Calculated properties

Q: What does r²SCAN on HSE06 geometries give for Na substituting for Ga (Na_Ga) in alpha-GaN (charge -1, spin 1/2, about Cs symmetry, nucleus: Na with 4 N at 2.19 to 2.26 Å, part of the defect, 2.26 Å from the atom with the most spin) (remark: the isotropic part lacks core polarization)?
A: The isotropic ²³Na HFCC is -19.5 MHz and the anisotropic HFCC b for Na-23 (A_parallel = a + 2b) is 10.3 MHz.

Task: estimate the r²SCAN result for InAs (F-43m) with Ge on 3.12% of the As sites (5.6×10²⁰ cm⁻³) (periodic array of neutral dopants, at the undoped r2SCAN+rVV10 lattice, no spin-orbit coupling) (remark: not checked against measurements).
Answer: scattering potential of the dopant for valence band holes (product of cell volume and r.m.s. matrix element, wave vector change 0.52 Å⁻¹, 0.24 eV from the band edge) 86 eV Å³